We ran LDA on H₂Pb₂Se₂BrCl [Cm] (remark: doubtful: it includes the strain energy of another functional's geometry) and found that its energy of formation is -0.57 eV/atom.